Calculated properties

* gas-phase dissociative ionization e⁻ + ZnMe(CH2SiMe3) → Zn(CH2SiMe3) + CH3⁺ + 2 e⁻: ωB97M-V//ωB97X-D3(BJ) (remark: not checked against measurements) thermochemical reaction threshold ΔE(0 K) 12.90 eV
* gas-phase dissociative ionization e⁻ + SnMe2Et → SnMe2 + C2H5⁺ + 2 e⁻: CCSD(T)//ωB97X-D3(BJ) (remark: not checked against measurements) thermochemical reaction threshold ΔE(0 K) 9.58 eV
* gas-phase DEA reaction GaCl2(OCH2CF3) + e⁻ → GaCl(OCH2CF3) + Cl⁻: B2GP-PLYP-D3(BJ)//ωB97X-D3(BJ) (remark: not checked against measurements) thermochemical reaction threshold ΔE(0 K) 0.68 eV
* gas-phase reaction e + Ir(O)H2 → IrH2 + O⁺ + 2e: r²SCAN-D4//ωB97X-D3(BJ) (remark: not checked against measurements) thermochemical reaction threshold ΔE(0 K) 18.64 eV
* gas-phase ion-pair process e⁻ + Ir(PF3)3 → Ir(PF3)2⁺ + PF3⁻ + e⁻: PBE0-D3(BJ)//ωB97X-D3(BJ) (remark: not checked against measurements) thermochemical reaction threshold ΔE(0 K) 9.75 eV
* the gas-phase ion-pair formation e⁻ + MoCl(OMe) → MoCl⁻ + OCH3⁺ (rearranged) + e⁻: B2GP-PLYP-D3(BJ)//ωB97X-D3(BJ) (remark: not checked against measurements; a ground state's spin is unsure) thermochemical reaction threshold ΔE(0 K) 9.77 eV
* the gas-phase dissociative ionization e⁻ + SiF(OH)2 → Si(OH)2 + F⁺ + 2 e⁻: ωB97M-V//ωB97X-D3(BJ) (remark: not checked against measurements) thermochemical reaction threshold ΔE(0 K) 21.79 eV
* gas-phase ion-pair formation e⁻ + Si(NMe2)3(OEt) → Si(NMe2)2(OEt)⁺ + NMe2⁻ + e⁻: ωB97M-V//ωB97X-D3(BJ) (remark: not checked against measurements) thermochemical reaction threshold ΔE(0 K) 9.02 eV
* gas-phase dissociative ionization e⁻ + SbPhCl2 → SbPhCl⁺ + Cl + 2 e⁻: B2GP-PLYP-D3(BJ)//ωB97X-D3(BJ) (remark: not checked against measurements) thermochemical reaction threshold ΔE(0 K) 10.67 eV
* gas-phase dissociative ionization e⁻ + AlMe2(NH2) → AlMe2 + NH2⁺ + 2 e⁻: PBE0-D3(BJ)//ωB97X-D3(BJ) (remark: not checked against measurements) thermochemical reaction threshold ΔE(0 K) 15.57 eV
* gas-phase dissociative ionization e⁻ + AsH2(NHtBu) → AsH2⁺ + NHtBu + 2 e⁻: ωB97M-V//ωB97X-D3(BJ) (remark: not checked against measurements) thermochemical reaction threshold ΔE(0 K) 11.81 eV
* the gas-phase dissociative ionization e⁻ + AlMe2(iBu) → AlMe2⁺ + iBu + 2 e⁻: ωB97M-V//ωB97X-D3(BJ) (remark: not checked against measurements) thermochemical reaction threshold ΔE(0 K) 9.46 eV